Computed values

Task: estimate the r²SCAN+D3(BJ) result for Hf2PtSe3STe2 (Cm) (+3% biaxial strain in the (001) plane, other dimensions held) (remark: without LO-TO splitting).
Answer: highest zone-center phonon 339 cm⁻¹

Task: estimate the PBEsol result for AuRhLa2 (No. 160).
Answer: phonon-limited resistivity at 300 K 60 μΩ cm

Q: What does HISS give for TiGe3C4 (No. 156)?
A: The calculated smallest direct gap is 2.751 eV.

Task: estimate the LDA (VWN) result for HfAgNiCu (Pmmm) (on the lattice of HfRhNiCu).
Answer: density of states within about 0.2 eV of the Fermi level 1.173 states/eV per atom, mean Fermi velocity 2.661 10⁵ m/s and largest spin moment on one atom 0.000 μB

Q: What does r2SCAN give for NiTa (No. 129) (biaxially strained by +1.5% in the (001) plane)?
A: The strain normal to the (001) plane is -1.485 %.

Q: What does r2SCAN give for ordered In0.25Ga0.75P0.25As0.75 (No. 160) (uniaxial [1-100] strain of +1%)?
A: The volume is 24 Å³ per atom.

Q: What does HISS give for MoTiC (No. 166)?
A: The calculated band gap is 0.0 eV.

Task: estimate the PBEsol result for Pb3MgS2Se2 (No. 25).
Answer: volume 25 Å³ per atom

Experimentally, In2S3 (β, I41/amd) has a smallest direct gap of 2.0 eV (300 K, optical).
Task: estimate the DD-RSH-CAM result for corundum-type In2S3.
Answer: calculated smallest direct gap 1.768 eV

Q: What does r2SCAN give for BaPb3O4 (I4mm) (+1.5% uniaxial strain along [100])?
A: The calculated band gap is 2.3 eV.

Q: What does evGW0@r²SCAN give for ordered AgGaSe0.5S0.5Te (No. 5) (biaxially strained by +1% in the (001) plane, cell otherwise fixed)?
A: The calculated smallest direct gap is 1.376 eV.

Q: What does PBEsol give for SnCoLa2 (No. 160) (biaxially strained by -0.8% in the (11-20) plane)?
A: The calculated band gap is 0.0 eV.